Q: What does r2SCAN+rVV10 give for the reaction [C2H5O]* + MoO2Cl2 → Cl* + [C2H5O]MoO2Cl at a full inhibitor layer of ethanol (bound by EtOH + OH* → C2H5O* + H2O; 3.4 per nm²) on amorphous SiO2 with 4.1 OH/nm² (1.45 nm² of surface per supercell) (remark: an unconfirmed saddle; one patch of a glass that a learned potential made; the slab has a lower form)?
A: The reacting Mo-O distance at the transition state is 1.98 Å, the reacting Cl-Si distance at the transition state is 2.15 Å, the reacting Mo-Cl distance at the transition state is 2.88 Å and the reacting O-Si distance at the transition state is 2.23 Å.

Q: What does r2SCAN+rVV10 give for the reaction [C2H3O2]* + MoCl5 → Cl* + [C2H3O2]MoCl4* at a full inhibitor layer of acetic acid (bound by AcOH + OH* → C2H3O2* + H2O; 5.4 per nm²) on amorphous Al2O3 with 7.2 OH/nm² (1.11 nm² of surface per supercell) (remark: an unconfirmed saddle; one patch of a glass that a learned potential made; other bonds change too; the reference layer relaxed to a lower form; the slab has a lower form)?
A: The reacting Mo-O distance at the transition state is 2.25 Å, the reacting Cl-Al distance at the transition state is 2.37 Å, the reacting Mo-Cl distance at the transition state is 3.36 Å and the reacting O-Al distance at the transition state is 2.41 Å.